Calculations on hexagonal CsIrTe₂ [No. 194] with DFT-HSE06 yield a m_e* of 0.25 m₀.
With DFT-PBEsol, we obtain for tetragonal ordered In₀.₂Ga₀.₄Al₀.₄Sb [No. 119] (remark: doubtful: the gap is so narrow that the bands may be inverted) a m_e* of 0.03 m₀.
Calculations on trigonal Mg₃Hg₂ZnS₆ [No. 156] with r²SCAN+SOC yield a m_e* of 0.20 m₀.
With HISS, we obtain for tetragonal Ba₂SeH₂ [No. 139] a m_e* of 0.46 m₀.
With DFT-r2SCAN, we obtain for AgBC4P2N2 [Cmm2] (remark: doubtful) a m_e* of 2.65 m₀.
Calculations on tetragonal ordered RbLiTe₀.₇₅Se₀.₂₅ [No. 107] with DFT-PBEsol yield a m_e* of 0.24 m₀.
Calculations on monoclinic IrSbP [No. 14] with DFT-PBEsol yield a m_e* of 0.49 m₀.
With DFT (LDA), we obtain for monoclinic Na₂YScSe₄ [No. 10] (remark: doubtful) a m_e* of 0.55 m₀.